First-principles data

Task: estimate the r²SCAN result for the Mg$_6$PtAg$_5$(100) surface (space group Cmmm, no. 65).
Answer: work function φ 4.07 eV

Q: What does r²SCAN give for the Fe$_4$Ir(310) surface (space group I4/m, no. 87)?
A: The work function φ is 4.89 eV.

Task: estimate the r²SCAN+rVV10 result for the (210) surface of SrInBi (space group Pnma).
Answer: work function φ 3.51 eV

Task: estimate the r²SCAN result for the Sr$_2$NbO$_4$(100) surface (space group Cmce, no. 64).
Answer: work function φ 2.94 eV